Computed values

formula; case; method; remark; Mo–F separation at the saddle point for the bond that forms [Å]; d_TS(Mo–C) of the bond cleaved in the reaction [Å]; minimum possible magnitude of the transition state's imaginary frequency [cm⁻¹]; ΔZPE‡ relative to the separated reactants [eV]
HfO2 (amorphous, 6.7 surface F per nm²); reaction Mo(CO)6 → Mo(CO)5* + CO, cell footprint 1.19 nm²; r2SCAN+rVV10; "one patch of a glass that a learned potential made; the slab has a lower form"; 2.62; 2.75; 149; -0.01